formula	theory	remark	bond dissociation enthalpy at 298 K [kJ mol⁻¹]
the gas-phase reaction Ge(OH)4 → Ge(OH)3 + OH	CCSD(T)//PBE0-D3(BJ)	not checked against measurements	450.0
gas-phase reaction PbCl4 → PbCl3 + Cl	CCSD(T)//PBE0-D3(BJ)	-	246.9